Simulation summary

1. PdAuSnBi(11-20) surface (P3m1), thickness t = 8.6 Å: GGA-PBEsol density of states within about 0.2 eV of the Fermi energy 0.499 states/eV per atom
2. PtSeTe (P-3m1): PET-OMat-S (machine-learned potential) (remark: doubtful: it includes the strain energy of another functional's geometry) ΔH_f -0.38 eV per atom
3. W2TiMoTe8 (P1), Bi substituting for Mo, 1 in 4: rVV10 energy of substitution 1.39 eV
4. Ta3W3C2N4 (P3m1), O dopant on a N site (O_N) (site 3 of 4), 1-in-16 replacement: r²SCAN a-axis lattice constant 2.922 angstrom, lattice parameter c 17.17 angstrom, average nearest-neighbor distance at the 6-coordinate dopant site 2.245 angstrom, atomic volume change ΔΩ/Ω_0 0.213 %
5. SrIrCoSi2 (I-4m2): r²SCAN a-axis lattice constant 4.031 angstrom, lattice parameter c 10.63 angstrom, density ρ 7.597 g/cm3, mean nearest-neighbor separation 2.511 angstrom, minimum nearest-neighbour distance 2.337 angstrom
6. ZrIr2Zn(110) surface (Fm-3m), thickness t = 8.9 Å: HSE theoretical band gap 0.00 eV
7. Sc4AsTe2Se2 (C2/m): HSE density of states within about 0.4 eV of the Fermi energy 0.292 states/eV per atom, formation energy referenced to the I4/m phases of Sc4AsSe4 and Sc4AsTe4 23.09 meV atom⁻¹
8. Ba6Zn3InGe4 (C2): DFT-LDA (remark: doubtful: it includes the strain energy of another functional's geometry) formation energy referenced to the Immm phases of Ba3Zn2Ge2 and Ba3In2Ge2 5.107 meV atom⁻¹
9. BaAg2GeS4(001) surface (I222), thickness t = 8.0 Å: HSE electron affinity χ 3.18 eV
10. BaLaAu4, thin (11-20)-oriented layer, roughly 7 angstroms thick, using the ordered phase's crystallographic axes, outermost gold atoms replaced by silver: AM05 (remark: doubtful) density of states within about 0.2 eV of the Fermi energy 0.581 states/eV per atom
11. NaSrLaBr6 (P3), neutral H interstitial defect (H_i), supercell of 27 atoms: HSE (remark: doubtful: two programs disagree under PBEsol) theoretical widest gap in the density of states around E_F 2.638 eV, highest spin magnetic moment among all atomic sites 0.627 μ_B
12. GaAl2Sb3 (P2): PBEsol+D3 theoretical widest gap in the density of states around E_F 0.708 eV, theoretical ε(lowest unoccupied) − ε(highest occupied) 0.708 eV